DFT results

At the a calculation of effective masses (r2SCAN on HSE06's structure, without spin-orbit coupling) level, Cd6PdO8 [Fm-3m] shows a smallest principal effective mass of holes of 1.15 m₀, a largest principal effective mass of holes of 1.15 m₀, a VB1–VB2 splitting at the VBM of 0.00 eV, a minimum energy separation to the next conduction band for states near the CBM of 1.97 eV, a smallest energy separation to the next band among states near the valence band maximum of 0.00 eV and an average effective mass of the heavier carrier (r2SCAN) of 1.15 m₀.